crystal  case  method  remark  result
H-passivated Si(001)-(2×1) with rebonded SB step edges  reaction GeH2(g) + H* → GeH3* (insertion in a surface bond) at a surface Si atom that is rebonded to a step, 4.73 nm² slab cell  RPBE//r²SCAN+rVV10  not checked against measurements  adsorption energy before reaction (negative if bound) -0.38 eV; reaction energy (from the separated reactants to the product) -1.67 eV
hydroxylated α-quartz SiO$_{2}$(0001) (9.7 geminal silanols/nm²)  etch step (*O)SiF3 + MeOH(g) → *OH + SiF3(OCH3)(g) (MeOH breaking the last Si-O back bond; once the site has reacted with 1 HF), periodic slab with a lateral area of 1.44 nm²  rev-vdW-DF2//r²SCAN+rVV10  not checked against measurements  adsorption energy before reaction (negative if bound) -0.58 eV; reaction energy (from the separated reactants to the separated products) 0.21 eV; reaction energy (from the separated reactants to the separated products, at the best site found) -0.05 eV; reaction energy (from the separated reactants to the adsorbed products, before desorption) -0.10 eV